GeSi7 [P3m1], neutral Si vacancy (site 3 of 7), 32-atom cell, Si-rich | PET-OMAD-S (machine-learned potential) | defect formation energy: 2.86 eV
AlGa3N4 [P3m1], neutral vacancy on the nitrogen sublattice (site 2 of 4), biaxially strained by +3% in the (0001) plane, supercell of 32 atoms, pure-element chemical potentials | PET-OMat-S (machine-learned potential) | defect formation energy: 2.89 eV
CuAgO [Cmme], neutral antisite copper on the silver sublattice, relative to the pure elements, supercell of 24 atoms | PBEsol+D3 (remark: doubtful: it includes the strain energy of another functional's geometry) | defect formation energy: 0.40 eV
Sb4S3Te3, neutral Sb vacancy (next to 1 S and 5 Te) in a sheet, 20-atom cell, from the pure elements | PBE+D3 (remark: doubtful: it includes the strain energy of another functional's geometry) | defect formation energy: 1.03 eV